Computed values

CsKSiOSe2 (P-1, No. 2) by r²SCAN+rVV10 shifted to the HSE06 gap -> n∞ 1.89, optical permittivity ε_opt 3.56, real refractive index (589 nm) 1.94, zero-frequency electronic birefringence Δn(0) 0.214, Δn(589 nm) 0.249, constringence 22